Simulation summary

[HISS] hexagonal In2AuLa6 in P-62m: theoretical band gap = 0.00 eV
[HSE12s] monoclinic TaBa2N3 in C2/c, (001) face, slab thickness = 19.7 Å: E_vac − E_CBM = 1.29 eV
[r²SCAN] orthorhombic bismuth oxide (Bi2O3) in Pbcn, (010) face, slab thickness = 5.2 Å: VBM depth below vacuum = 5.22 eV
[DFT-LDA] ZrPdIn5 in P4/mmm: electronic density of states near the Fermi level (within about 0.4 eV) = 0.491 states/eV per atom
[PET-MAD-S 1.6 (machine-learned potential)] monoclinic Pd4Y3Sr in Cm: cell volume per atom = 23.4 Å³ per atom
[HSE] hexagonal Pt2Ir3La in P6/mmm, neutral lanthanum monovacancy (V_La), 36-atom supercell: electronic density of states near the Fermi level (within about 0.4 eV) = 0.574 states/eV per atom
[r2SCAN+rVV10] Mn2Cr3AlSe8 in R-3m, As substituting for Se (next to 3 Cr and 1 Mn), 1 in 16: total spin moment ms of the cell = 37 μ_B, maximum local spin moment = 4.321 μ_B
[r²SCAN] α-triphosphorus pentanitride in C2/c: lattice parameter along the a axis = 8.132 Å, unit-cell parameter b = 5.863 Å, c-axis length = 9.183 Å
[MACE-MPA-0 (machine-learned potential)] monoclinic Sn2Ge3Si7 in Cm, gallium replacing germanium (Ga_Ge) (next to 2 Ge and 2 Si), site fraction 1/9: energy of substitution = 0.07 eV
[DFT-LDA] orthorhombic MoHfO4 in Cmmm, neutral molybdenum monovacancy (V_Mo), 24-atom supercell: electronic density of states near the Fermi level (within about 0.4 eV) = 0.258 states/eV per atom, spin polarization ratio near the Fermi energy = 50.31 %, total spin moment ms of the cell = 2.032 μ_B, maximum local spin moment = 1.400 μ_B
[DD-r2SCANH] Ba3MoO6 in R-3, W substituting for Mo (site 2 of 2), 1 in 4: theoretical widest band gap in the vicinity of the Fermi level = 4.765 eV, theoretical HOMO-LUMO energy gap ΔEHL = 4.765 eV
[BEEF-vdW] trigonal ZnHg5S6 in P3m1, neutral interstitial mercury (Hg_i), 36-atom host supercell, chemical potentials taken from the elemental phases (remark: doubtful: it includes the strain energy of another functional's geometry): defect formation enthalpy ΔHf = 2.00 eV